According to hybrid DFT (HSE06), the (010) surface of V9Ir (C2/m) (4.2 Å film) has a density of states within about 0.2 eV of the Fermi level of 1.075 states/eV per atom.
At the r2SCAN+D3(BJ)-ATM level, the (010) surface of Sc3GaAlN5 (Imm2) (4.4 Å film) shows a surface energy of 1.26 J/m².
At the DFT (PBEsol) level, ZnCaSi (P6_3/mmc) shows a density of states within about 0.4 eV of the Fermi level of 0.277 states/eV per atom.
According to hybrid DFT (HSE06), GaAl7Sb8 (Pmm2) has an energy of formation of -0.28 eV per atom.
At the PET-MAD-S 1.6 (machine-learned potential) level, Sr2Ga2Ge (C2/m) shows a shear modulus (Hill average) of 30.20 GPa, a Young's modulus (Hill average) of 72.61 GPa, a Poisson's ratio (Hill average) of 0.202, a longitudinal speed of sound in a polycrystal of 4.124 km/s, a transverse speed of sound in a polycrystal of 2.520 km/s and an elastic Debye temperature of 276.0 K.
According to DFT (PBEsol), Cd on the Al site in AlInTe3 (Cc) (1 of 6 replaced) has a calculated widest gap near the Fermi level of 0.776 eV and a calculated gap between filled and empty levels of 0.000 eV.
According to HISS, a neutral native S interstitial in Sn3TiS4Se4 (Pm) (supercell of 24 atoms) has a calculated widest gap near the Fermi level of 0.838 eV and a calculated gap between filled and empty levels of 0.838 eV.
At the SG4 level, a neutral Te-on-Nb antisite in ZrNbTe4 (C2/m) (36-atom cell, from the pure elements) (remark: doubtful: it includes the strain energy of another functional's geometry) shows a defect formation energy of 1.64 eV.
At the DFT (PBEsol) level, Ge on the Sn site in SnPb4SeTe4 (R-3m) (1 of 4 replaced) shows a substitution energy of 0.54 eV.
According to BLYP, In on the Bi site in rhombohedral TaBiBa2O6 (1 of 4 replaced) (remark: doubtful: it includes the strain energy of another functional's geometry) has a substitution energy of -0.89 eV.
According to BLYP, the (100) surface plane of Co3Si (I4/mmm) (t_film = 7.1 Å) has a density of states within about 0.2 eV of the Fermi level of 1.367 states/eV per atom, a spin polarisation near the Fermi level of -61.90 % and a largest spin moment on one atom of 1.690 μB.
At the DFT (PBEsol) level, Ti on the W site in WCrN2 (Cm) (1 of 8 replaced) shows a substitution energy of -3.47 eV.
At the hybrid DFT (HSE06) level, the (100) surface plane of HfCa2O4 (Pbam) (t_film = 8.5 Å) shows a calculated smallest direct gap of 3.504 eV.
At the r2SCAN+D3(BJ) level, a 2D sheet of Mo2SSeTe2 (C2/m) (layer number N = 1) (remark: doubtful) shows an electron affinity of 4.60 eV.
According to hybrid DFT (HSE06), the (100) surface plane of Pd2Ca2Sr (P4/mbm) (t_film = 3.9 Å) (remark: doubtful) has a density of states within about 0.2 eV of the Fermi level of 0.291 states/eV per atom.
According to DFT (r2SCAN), Bi on the Se site (8-fold site) in ZrSe2 (zirconium(IV) selenide) (P4/nmm) (1 of 16 replaced) has a lattice constant a of 4.272 Å, a lattice constant c of 7.267 Å, a mean distance from the doped site to its 8 nearest neighbours of 3.001 Å and a change in volume per atom of 1.281 %.
At the HISS level, Na on the K site in PbMgKCs (Ama2) (1 of 8 replaced) shows a calculated widest gap near the Fermi level of 0.305 eV and a calculated gap between filled and empty levels of 0.305 eV.
According to DFT (PBEsol), Cr on the Fe site in FeCo2Si (Fm-3m) (1 of 8 replaced) has a density of states within about 0.4 eV of the Fermi level of 1.010 states/eV per atom, a spin polarisation near the Fermi level of -58.49 %, a net spin moment of the cell of 42.22 μB and a largest spin moment on one atom of 2.763 μB.
At the DFT (r2SCAN) level, Cu8Pt (I4/mmm) shows a lattice constant a of 7.678 Å, a lattice constant c of 3.652 Å, a density of 10.85 g/cm³, a mean distance to the nearest neighbour of 2.515 Å and a shortest distance between two atoms of 2.497 Å.
At the TASK level, SnPb3MgS5 (R3m) shows a mean electron mass of 0.30 electron masses.
According to vdW-DF-cx, the (001) surface of TaNb2W8 (C2/m) (6.9 Å film) has a density of states within about 0.2 eV of the Fermi level of 0.926 states/eV per atom.
According to DFT (r2SCAN), a neutral Fe antisite on the Ga site (site 2 of 2) in AlGaFe2 (Pm-3m) (supercell of 32 atoms) has a density of states within about 0.4 eV of the Fermi level of 0.762 states/eV per atom, a spin polarisation near the Fermi level of -58.99 %, a net spin moment of the cell of 37.36 μB and a largest spin moment on one atom of 2.911 μB.
At the HISS level, orthorhombic strontium tin oxide (Pnma) shows a calculated widest gap near the Fermi level of 4.863 eV and a calculated gap between filled and empty levels of 4.863 eV. As measured, it has an optical gap of 4.06 eV (perovskite).
At the r2SCAN+rVV10 level, NiRu2Ba3O9 (P-3m1) (remark: not the ground state) shows a largest spin moment on one atom of 1.731 μB.